Simulation summary

trigonal LiMgCl₃ (No. 162) by DD-RSH-CAM -> theoretical band gap energy Eg from DD-RSH-CAM 9.02 eV
tetragonal K₄NaAlS₄ (No. 82) by GGA-PBE -> total magnetic moment per atom 0.0 μ_B/atom
orthorhombic PbBr₂ by r2SCAN+rVV10 -> total magnetic moment per atom 0.0 μ_B/atom
(010) orthorhombic TaV surface (No. 65) by r2SCAN+rVV10 -> vacuum work function 4.7 eV
TlBi(AsO4)2 (I-4) by r2SCAN+rVV10 -> average volume per atom 12 Å³/atom
rhombohedral LiYS₂ (No. 166) by HSE06 -> theoretical VBM–CBM gap 2.9 eV
(001) tetragonal PdAc₂O₄ surface (No. 139) by r²SCAN -> surface energy 1.5 J m⁻²
Pt3Ga7 (Im-3m), (211) surface by r²SCAN -> vacuum work function 4.3 eV
tetragonal Sr₃Ga₂O₅Se (No. 123) by r²SCAN -> hydrogenic donor ionization energy ED 13.87 meV, donor Bohr radius 28.7 Å, effective static dielectric constant seen by a point charge 18.0
Na5GdO4 (Pmmn) by r²SCAN -> volumetric mass density 3.45 g/cm3, E_hull (compound itself excluded from the hull) 73 meV per atom, cohesive energy per atom 4.00 eV/atom
+2.6%-strained cubic SiC(111) with its carbon face fully functionalized by equal numbers of CCH groups, CN groups and H atoms by GGA-PBEsol (remark: counted from the hydrogen-terminated face) -> induced surface stress -0.667 N/m
orthorhombic La₂CoGe (No. 59) by r²SCAN -> total magnetic moment per atom 0.0 μ_B/atom